compound, space group, system, theory, result
hexagonal CaNi₃Si₂, P6/mmm, "+2% biaxial strain parallel to (10-10), zero out-of-plane strain", DFT (r2SCAN), average nearest-neighbor distance ⟨dNN⟩ 2.466 Å; smallest first-neighbour distance of nickel 2.350 Å; longest Ni–X distance (X = first-shell neighbor) 2.641 Å
monoclinic FeIr₄, C2/m, "-3% biaxial strain parallel to (001), zero out-of-plane strain", DFT (PBEsol), average nearest-neighbor distance ⟨dNN⟩ 2.579 Å; smallest first-neighbour distance of iron 2.584 Å; longest Fe–X distance (X = first-shell neighbor) 2.666 Å
tetragonal Sr₂Rh₄NiBi₃, P-4m2, with the lattice vectors of Sr₂Rh₄NiSb₃, DFT (PBEsol), average nearest-neighbor distance ⟨dNN⟩ 2.718 Å; mean distance between the Bi site and its first-shell neighbors 2.596 Å
hexagonal HfPdSb, P-62m, "+1% biaxial strain parallel to (0001), zero out-of-plane strain", DFT (r2SCAN), average nearest-neighbor distance ⟨dNN⟩ 2.740 Å; smallest first-neighbour distance of antimony 2.640 Å; longest Sb–X distance (X = first-shell neighbor) 2.973 Å